DFT results

Within RPBE, Pd transport along the Σ7 symmetric tilt grain boundary of fcc Au (boundary plane (321), tilt axis [1̄11]) (remark: the same calculation in r2SCAN missed its lab check) is found to have an energy barrier for migration along [1̄11] of the pair formed by Pd on an Au site and an Au vacancy of 0.57 eV and a Pd interstitial/interstitialcy migration energy, [14̄5] direction of 0.56 eV.